DFT results

compound  space group  system  method  remark  result
LaMnSbO<sub>6</sub>  P312, No. 149  He in an interstitial position  DFT (r2SCAN)  -  E<sub>bind</sub> (single He interstitial) -0.72 eV; ΔV<sub>rel</sub>(He_i) 2.7 Å³; He-induced change in net cell magnetic moment (one atom added) 0.00 μB
BaNiO2  Cmcm  interstitial He  r2SCAN+U  -  E<sub>bind</sub> (single He interstitial) -0.62 eV; ΔV<sub>rel</sub>(He_i) 3.8 Å³; He-induced change in net cell magnetic moment (one atom added) 0.00 μB
NbCrSi  P-62m, No. 189  He in an interstitial position  DFT (r2SCAN)  -  E<sub>bind</sub> (single He interstitial) -4.09 eV; ΔV<sub>rel</sub>(He_i) 6.2 Å³; He-induced change in net cell magnetic moment (one atom added) -0.15 μB
GaTi<sub>8</sub>N<sub>4</sub>  I4/m, No. 87  He in an interstitial position  DFT (r2SCAN)  -  E<sub>bind</sub> (single He interstitial) -2.97 eV; ΔV<sub>rel</sub>(He_i) 4.4 Å³; He-induced change in net cell magnetic moment (one atom added) 0.00 μB
Zr6O  P-31m  interstitial He  DFT (r2SCAN)  -  E<sub>bind</sub> (single He interstitial) -2.50 eV; ΔV<sub>rel</sub>(He_i) 6.7 Å³; He-induced change in net cell magnetic moment (one atom added) 0.00 μB
PZT 50/50  P4mm, No. 99  He in an interstitial position  DFT (r2SCAN)  -  E<sub>bind</sub> (single He interstitial) -1.37 eV; ΔV<sub>rel</sub>(He_i) 6.6 Å³; He-induced change in net cell magnetic moment (one atom added) 0.00 μB
Co10GaB3  Fm-3m  interstitial He  DFT (r2SCAN)  -  E<sub>bind</sub> (single He interstitial) -2.06 eV; ΔV<sub>rel</sub>(He_i) 3.4 Å³; He-induced change in net cell magnetic moment (one atom added) -0.27 μB
Ta3AlC  Cmcm  interstitial He  DFT (r2SCAN)  -  E<sub>bind</sub> (single He interstitial) -4.29 eV; ΔV<sub>rel</sub>(He_i) 5.0 Å³; He-induced change in net cell magnetic moment (one atom added) 0.00 μB
Y<sub>2</sub>Zr<sub>2</sub>N<sub>3</sub>  C2/m, No. 12  He in an interstitial position  DFT (r2SCAN)  -  E<sub>bind</sub> (single He interstitial) -2.07 eV; ΔV<sub>rel</sub>(He_i) 2.9 Å³; He-induced change in net cell magnetic moment (one atom added) 0.00 μB
Ni2B  I4/mcm  interstitial He  DFT (r2SCAN)  -  E<sub>bind</sub> (single He interstitial) -5.01 eV; ΔV<sub>rel</sub>(He_i) 6.9 Å³; He-induced change in net cell magnetic moment (one atom added) 0.00 μB
ullmannite-type IrSbSe  -  He in an interstitial position  DFT (r2SCAN)  in a cell of 12 atoms  E<sub>bind</sub> (single He interstitial) -2.07 eV; ΔV<sub>rel</sub>(He_i) 6.4 Å³
Ti<sub>2</sub>CN  R-3m, No. 166  He in an interstitial position  DFT (r2SCAN)  -  E<sub>bind</sub> (single He interstitial) -4.93 eV; ΔV<sub>rel</sub>(He_i) 6.3 Å³; He-induced change in net cell magnetic moment (one atom added) 0.00 μB
NbNiGe  Pnma, No. 62  He in an interstitial position  DFT (r2SCAN)  -  E<sub>bind</sub> (single He interstitial) -3.93 eV; ΔV<sub>rel</sub>(He_i) 7.3 Å³; He-induced change in net cell magnetic moment (one atom added) 0.00 μB
Sc<sub>4</sub>ZnGa<sub>3</sub>  Amm2, No. 38  He in an interstitial position  DFT (r2SCAN)  in a cell of 16 atoms  E<sub>bind</sub> (single He interstitial) -1.71 eV; ΔV<sub>rel</sub>(He_i) 5.0 Å³
Sc<sub>4</sub>Bi<sub>3</sub>Te  Cmmm, No. 65  He in an interstitial position  r2SCAN+rVV10  -  E<sub>bind</sub> (single He interstitial) -1.84 eV; ΔV<sub>rel</sub>(He_i) 10.4 Å³; He-induced change in net cell magnetic moment (one atom added) 0.00 μB
Ta3Al2N  P4132  interstitial He  DFT (r2SCAN)  -  E<sub>bind</sub> (single He interstitial) -4.30 eV; ΔV<sub>rel</sub>(He_i) 5.8 Å³; He-induced change in net cell magnetic moment (one atom added) 0.00 μB
TaFeSi  Pnma, No. 62  He in an interstitial position  DFT (r2SCAN)  -  E<sub>bind</sub> (single He interstitial) -4.61 eV; ΔV<sub>rel</sub>(He_i) 7.7 Å³; He-induced change in net cell magnetic moment (one atom added) 0.30 μB
La<sub>2</sub>C<sub>2</sub>Se  C2/c, No. 15  He in an interstitial position  DFT-PBEsol  -  E<sub>bind</sub> (single He interstitial) -1.06 eV; ΔV<sub>rel</sub>(He_i) 6.3 Å³; He-induced change in net cell magnetic moment (one atom added) 0.00 μB
CuGe<sub>64</sub>  R-3m, No. 166  He in an interstitial position  DFT-PBEsol  -  E<sub>bind</sub> (single He interstitial) -0.71 eV; ΔV<sub>rel</sub>(He_i) 0.7 Å³; He-induced change in net cell magnetic moment (one atom added) 0.00 μB
La<sub>2</sub>Co  C2/m, No. 12  He in an interstitial position  r2SCAN+rVV10  -  E<sub>bind</sub> (single He interstitial) -0.91 eV; ΔV<sub>rel</sub>(He_i) 16.1 Å³; He-induced change in net cell magnetic moment (one atom added) 0.00 μB
ZrTi<sub>4</sub>N  C2/c, No. 15  He in an interstitial position  DFT (r2SCAN)  -  E<sub>bind</sub> (single He interstitial) -2.53 eV; ΔV<sub>rel</sub>(He_i) 5.6 Å³; He-induced change in net cell magnetic moment (one atom added) 0.00 μB
CsCl-type MgRh  -  He in an interstitial position  DFT (r2SCAN)  in a cell of 16 atoms  E<sub>bind</sub> (single He interstitial) -3.10 eV; ΔV<sub>rel</sub>(He_i) 9.4 Å³
CoCN2  P63/mmc  interstitial He  DFT (r2SCAN)  -  E<sub>bind</sub> (single He interstitial) -1.43 eV; ΔV<sub>rel</sub>(He_i) 6.3 Å³; He-induced change in net cell magnetic moment (one atom added) 0.00 μB
Ir<sub>2</sub>Ge<sub>5</sub>  C2/c, No. 15  He in an interstitial position  DFT (r2SCAN)  -  E<sub>bind</sub> (single He interstitial) -1.98 eV; ΔV<sub>rel</sub>(He_i) 11.1 Å³; He-induced change in net cell magnetic moment (one atom added) 0.00 μB
HfZr<sub>5</sub>C<sub>6</sub>  C2/m, No. 12  He in an interstitial position  DFT (r2SCAN)  -  E<sub>bind</sub> (single He interstitial) -4.24 eV; ΔV<sub>rel</sub>(He_i) 5.2 Å³; He-induced change in net cell magnetic moment (one atom added) 0.00 μB
beta-tungsten diphosphide  -  He in an interstitial position  DFT (r2SCAN)  in a cell of 12 atoms  E<sub>bind</sub> (single He interstitial) -3.07 eV; ΔV<sub>rel</sub>(He_i) 5.9 Å³
Ta<sub>3</sub>AlC<sub>2</sub> MAX phase  -  He in an interstitial position  DFT (LDA)  -  E<sub>bind</sub> (single He interstitial) -3.30 eV; ΔV<sub>rel</sub>(He_i) 5.2 Å³; He-induced change in net cell magnetic moment (one atom added) 0.00 μB
fluorite-type cobalt disilicide  -  He in an interstitial position  DFT (r2SCAN)  -  E<sub>bind</sub> (single He interstitial) -2.05 eV; ΔV<sub>rel</sub>(He_i) 3.8 Å³; He-induced change in net cell magnetic moment (one atom added) 0.00 μB
HfPd<sub>6</sub>Sn  P4/mmm, No. 123  He in an interstitial position  DFT (r2SCAN)  in a cell of 16 atoms  E<sub>bind</sub> (single He interstitial) -3.85 eV; ΔV<sub>rel</sub>(He_i) 11.4 Å³
titanium diphosphide  Pnma, No. 62  He in an interstitial position  DFT (r2SCAN)  in a cell of 24 atoms  E<sub>bind</sub> (single He interstitial) -3.37 eV; ΔV<sub>rel</sub>(He_i) 7.6 Å³
ThSb  Fm-3m  interstitial He  DFT (r2SCAN)  in a cell of 16 atoms  E<sub>bind</sub> (single He interstitial) -1.69 eV; ΔV<sub>rel</sub>(He_i) 7.0 Å³
Ni<sub>6</sub>SiB<sub>2</sub>  Immm, No. 71  He in an interstitial position  DFT (r2SCAN)  -  E<sub>bind</sub> (single He interstitial) -4.06 eV; ΔV<sub>rel</sub>(He_i) 8.1 Å³; He-induced change in net cell magnetic moment (one atom added) 0.00 μB